Simulation summary

| crystal | space group | case | functional | result | experimental value |
|---|---|---|---|---|---|
| β-InSe | P63/mmc | - | PET-OMAD-S+D3(BJ) (machine-learned potential) | bulk modulus K 33 GPa | InSe (γ, R3m): bulk modulus 24 GPa (single crystal, single-crystal XRD) |
| Ta8CN7 | Pm | -3% uniaxial strain along [100] | r2SCAN | volume per atom 12.9 Å^3/atom | - |
| Br3 Cl3 K2 Mo1 | #160 | under uniaxial strain of -2.25% in the [0001] direction, other dimensions fixed | PBE | total magnetic moment per atom 0.22 μB/atom | - |
| ordered Zr0.5Ti0.5O2 | #65 | (100)-plane biaxial strain: -1.6% | optB88-vdW | energy relative to the unstrained structure 9.896 meV per atom; mean in-plane normal stress in the tension-positive convention -8.690 GPa | - |